compound, case, theory, remark, thermochemical reaction threshold ΔE(0 K) [eV]
the gas-phase dissociative ionization e⁻ + MoOCl(NMe2) → MoO(NMe2)⁺ + Cl + 2 e⁻, -, PBE0-D3(BJ)//ωB97X-D3(BJ), not checked against measurements; a ground state's spin is unsure, 11.61
gas-phase ion-pair formation e⁻ + EtCp → C5H4⁻ (SMILES [C]1C=CC=C1) + C2H5⁺ + e⁻, parent molecule: ethylcyclopentadienyl radical, B2GP-PLYP-D3(BJ)//ωB97X-D3(BJ), not checked against measurements, 10.70
"dissociative electron ionisation of an isolated OsO2Cl molecule giving neutral OsO2, Cl⁺ and 2 outgoing electrons", -, B2GP-PLYP-D3(BJ)//ωB97X-D3(BJ), not checked against measurements, 17.08
the gas-phase dissociative ionization e⁻ + SiH3(OiPr) → SiH2(OiPr)⁺ + H + 2 e⁻, -, ωB97M-V//ωB97X-D3(BJ), not checked against measurements, 10.60
the gas-phase dissociative electron attachment e⁻ + TiCl3(OSiMe3) → TiCl3 + OSiMe3⁻, -, B2GP-PLYP-D3(BJ)//ωB97X-D3(BJ), not checked against measurements, 2.15
gas-phase dissociative ionization e⁻ + PhOMe → OPh + CH3⁺ + 2 e⁻, parent molecule: anisole, B2GP-PLYP-D3(BJ)//ωB97X-D3(BJ), this method's mean absolute error is over its lab check's limit; spin-contaminated, 12.60
gas-phase dissociative ionization e⁻ + HfH(iPr)3 → Hf(iPr)3⁺ (rearranged) + H + 2 e⁻, -, ωB97M-V//ωB97X-D3(BJ), not checked against measurements, 8.53
gas-phase ion-pair formation e⁻ + B(iPr)Cl2 → B(iPr)Cl⁺ + Cl⁻ + e⁻, -, r2SCAN-D4//ωB97X-D3(BJ), not checked against measurements, 8.09
the gas-phase ion-pair formation e⁻ + BCl3(py) → BCl2(py)⁺ + Cl⁻ + e⁻, py: pyridine, PBE0-D3(BJ)//ωB97X-D3(BJ), not checked against measurements, 6.20
electron-impact dissociative attachment of MoHF5 gas forming MoHF4 and F⁻, -, CCSD(T)//ωB97X-D3(BJ), not checked against measurements; some of this molecule's thresholds have a large triples correction, 0.03
the gas-phase ion-pair formation e⁻ + SnH(CF3) → Sn(CF3)⁺ + H⁻ + e⁻, -, CCSD(T)//ωB97X-D3(BJ), not checked against measurements, 9.60
gas-phase dissociative electron attachment e⁻ + MeCHO → HCO + CH3⁻, parent molecule: acetaldehyde, ωB97M-V//ωB97X-D3(BJ), not checked against measurements, 3.54
gas-phase ion-pair formation e⁻ + MgCl(NHtBu) → MgCl⁻ + NHtBu⁺ (rearranged) + e⁻, -, r2SCAN-D4//ωB97X-D3(BJ), not checked against measurements, 6.70
gas-phase dipolar dissociation e⁻ + AgCl(PH3) → AgCl⁻ + PH3⁺ + e⁻, -, CCSD(T)//ωB97X-D3(BJ), not checked against measurements, 9.63
the gas-phase dissociative ionization e⁻ + Mo(C2H4)(CO)5 → Mo(CO)5⁺ + C2H4 + 2 e⁻, -, r2SCAN-D4//ωB97X-D3(BJ), not checked against measurements, 9.68
the gas-phase dissociative ionization e⁻ + NbO(OMe)3 → Nb(OMe)3⁺ + O + 2 e⁻, -, r2SCAN-D4//ωB97X-D3(BJ), not checked against measurements, 13.43
gas-phase dissociative ionization e⁻ + GeCl3(Me-amd) → GeCl3⁺ + Me-amd + 2 e⁻, "Me-amd: N,N'-dimethylacetamidinato", PBE0-D3(BJ)//ωB97X-D3(BJ), not checked against measurements, 11.75
gas-phase ion-pair formation e⁻ + SnCl2(OMe2) → SnCl(OMe2)⁺ + Cl⁻ + e⁻, -, ωB97M-V//ωB97X-D3(BJ), not checked against measurements, 6.59
ion-pair production of [Co(CO)4]⁺ and [Co(CO)4]⁻ from Co2(CO)8 by electron impact in the gas phase, -, PBE0-D3(BJ)//ωB97X-D3(BJ), not checked against measurements; a ground state's spin is unsure, 5.73
gas-phase dissociative ionization e⁻ + NiCp → Ni + Cp⁺ + 2 e⁻, -, r2SCAN-D4//ωB97X-D3(BJ), not checked against measurements; an electronic state is unsure, 10.95
gas-phase dissociative electron attachment e⁻ + InH2(tBu) → InH(tBu)⁻ + H, -, CCSD(T)//ωB97X-D3(BJ), not checked against measurements, 1.48
dissociative electron capture by gaseous InH2(NH2) to form the InH2⁻ anion and neutral NH2, -, r2SCAN-D4//ωB97X-D3(BJ), not checked against measurements, 1.77
gas-phase dissociative ionization e⁻ + GaMe2(hfac) → GaMe(hfac) + CH3⁺ + 2 e⁻, hfac: hexafluoroacetylacetonato, r2SCAN-D4//ωB97X-D3(BJ), not checked against measurements, 12.91
the gas-phase ion-pair formation e⁻ + Pd(O2CH) → Pd⁺ + O2CH⁻ + e⁻, -, B2GP-PLYP-D3(BJ)//ωB97X-D3(BJ), not checked against measurements, 7.74